First-principles data

| Crystal | Space group | System | Theory | Remark | Result |
|---|---|---|---|---|---|
| rhombohedral ordered FeAl0.5Ga1.5O4 | R-3m | - | AM05+SOC | not the ground state | density of states within about 0.4 eV of the Fermi energy 0.438 states/eV per atom; maximum local spin moment 3.481 μ_B; magnitude of the largest atomic orbital magnetic moment 0.109 μ_B |
| orthorhombic CaCrOTe | Pmn2_1 | - | DFT (PBEsol) | - | density of states within about 0.4 eV of the Fermi energy 0.458 states/eV per atom; spin polarisation in the vicinity of the Fermi level -15.70 %; largest normal-mode wavenumber at the simulation cell's Brillouin-zone center 574.9 cm⁻¹; maximum local spin moment 2.263 μ_B |
| Ba3Ti2S7 | I4/mmm | on the lattice of Ba3Hf2S7 | vdW-DF-cx | - | density of states within about 0.4 eV of the Fermi energy 0.269 states/eV per atom |
| monoclinic Hf5InPt4 | C2/m | - | DFT (PBEsol) | - | density of states within about 0.4 eV of the Fermi energy 0.760 states/eV per atom; isotropic shear modulus μ (Hill approximation) 35.62 GPa; Young's modulus (Voigt–Reuss–Hill average) 98.55 GPa; largest normal-mode wavenumber at the simulation cell's Brillouin-zone center 170.3 cm⁻¹; E_mix (ref. Hf3Pt2 and In3Pt2, both P-3m1) -66.10 meV/atom; Poisson's ratio from the Hill-averaged bulk and shear moduli 0.383 |
| orthorhombic PdAg | Pmma | - | DFT-LDA | - | density of states within about 0.4 eV of the Fermi energy 0.654 states/eV per atom |
| HgBiAs | P3m1 | - | DFT (PBEsol) | - | density of states within about 0.4 eV of the Fermi energy 0.325 states/eV per atom |
| Ruddlesden-Popper Sr3Fe2O6 | - | +3% [001]/[110] shear strain | DFT (PBEsol) | not the ground state | density of states within about 0.4 eV of the Fermi energy 0.417 states/eV per atom; spin polarisation in the vicinity of the Fermi level -63.94 %; maximum local spin moment 3.235 μ_B; strain-induced change in total energy 2.195 meV/atom; shear component of the stress tensor 1.774 GPa |
| monoclinic Ir2In2Al | C2/m | - | HSE12s+SOC | - | density of states within about 0.4 eV of the Fermi energy 0.259 states/eV per atom |